When Al2SiTe (I-42d) is calculated with r2SCAN+rVV10, the compression modulus is 60 GPa.